Ti(C6H6)2/(CH3)3CNH2 thermal ALD of TiN (Ti(C6H6)2 dosed first) on N/Ti-terminated TiN(100), doses: 10 Pa for 2 s then 100 Pa for 10 s, with 5 s purges by a mean-field microkinetic model on RPBE//rev-vdW-DF2 (worse than guessing on published processes) (remark: this model missed its lab check; the model lacks some of a nitride's states, so a lack of growth may be false; growth from the precursor alone may be false; the model has no sink for the precursor's carbon, so any that stays limits growth; no growth of TiN; that may be false, as this functional puts deposition too far uphill) -> net growth per cycle (GPC) of N at 400 °C 0.00 atoms/nm², net growth per cycle (GPC) of Ti at 400 °C 0.00 atoms/nm²